HISS run on CsRbGeBrCl3 (space group Imm2, orthorhombic) (remark: doubtful: the cell and its end members may not have kept one structure) finished: energy of mixing from CsRbGeBr4 and CsRbGeCl4 in the I4mm structure = 12.93 meV/atom
HSE run on CsRbGeBr3Cl (space group I4mm, tetragonal) (remark: doubtful: the cell and its end members may not have kept one structure) finished: energy of mixing from CsRbGeBr4 and CsRbGeCl4 in the I4mm structure = 12.53 meV/atom